Computed values

- BeZn2Se2Te (No. 156), under biaxial strain of +0.75% in the (10-10) plane: PET-OMAD-S+D3(BJ) (machine-learned potential) volume per atom 21.7 Å³/atom
- LiZr4TiGe4 (P4/m): rMS-RPBEl (remark: doubtful: it includes the strain energy of another functional's geometry) ΔHf -0.77 eV/atom
- SrPb2Te3 (No. 164): HSE06 calculated band-gap energy 1.73 eV
- BaSr2Ti3O9 (No. 123), under biaxial strain of +3% in the (100) plane, other dimensions fixed: GLLB-SC calculated band-gap energy 3.65 eV
- NiPt7Sn (No. 44): MACE-MPA-0 (machine-learned potential) volume per atom 15.7 Å³/atom
- Hf6WSi (Pm-3): HSE06 ΔHf 0.06 eV/atom
- In3GaAl4SbAs7 (No. 6): HSE06 shortest bond length from As to its first coordination sphere 2.446 Å, maximum first-shell As–neighbour separation r_max 2.646 Å
- Sc4IrAg2Zn (No. 166): r²SCAN volume per atom 18.7 Å³/atom
- C24H16N2 (No. 14): HSE06+D3(BJ) calculated band-gap energy 2.37 eV
- Ba3SrTa2O9 (No. 176), under biaxial strain of +1.6% in the (0001) plane: r²SCAN strain energy Es 3.993 meV per atom, average in-plane stress (tensile positive) 2.527 GPa
- MoZn12 (No. 204): r²SCAN density of states within about 0.4 eV of the Fermi energy 0.292 states/eV per atom
- Cr8Co (No. 139), ε_[100] = -2.4%, uniaxial: MEAM (force field) strain energy Es 5.064 meV per atom, axial stress under uniaxial loading (tensile positive) -5.828 GPa
- Ga2S2Te (No. 166), under biaxial strain of -1% in the (0001) plane: LDA volume per atom 20.3 Å³/atom
- CuGa2AsS2 (No. 119): r²SCAN reciprocal of the direction-averaged inverse hole effective mass 0.251 m_0
- YScTi4Co2 (No. 6), pressure: 2.5 GPa: r²SCAN maximum first-shell Ti–neighbour separation r_max 2.408 Å, ΔV/V -2.567 %
- Zr2PtS2Se4 (P3m1): r²SCAN calculated direct gap Eg,dir 0.989 eV
- Cu2TeSe6 (No. 162): PBEsol compression modulus 80 GPa
- rock-salt yttrium arsenide: r²SCAN density of states within about 0.2 eV of the Fermi energy 0.077 states/eV per atom, Hill shear modulus 57.55 GPa, Young's modulus (Voigt–Reuss–Hill average) 139.9 GPa, elastic modulus C11 190.0 GPa, elastic modulus C12 27.84 GPa, elastic modulus C44 45.63 GPa
- niobium trisulfide-I: rev-vdW-DF2 volume per atom 19.0 Å³/atom
- Y2Si2O7 (P21/m), +1% biaxial strain in the (010) plane: PBEsol strain energy Es 1.168 meV per atom, average in-plane stress (tensile positive) 1.707 GPa
- Al3B3Sb4As2 (No. 156): AM05+SOC density of states within about 0.4 eV of the Fermi energy 0.112 states/eV per atom
- rock-salt NaF (Fm-3m), -1.6% biaxial strain in the (001) plane: GW (G0W0 from LDA) calculated direct gap Eg,dir 11.25 eV [lab value: unstrained NaF (Fm-3m): band gap 11.5 eV]
- Cr3NbHf2N6 (P3m1), at 5 GPa: PBEsol magnetization M 0.59 μB per atom
- ScAl3N4 (No. 160): AK13 (remark: doubtful) reciprocal of the direction-averaged inverse hole effective mass 1.215 m_0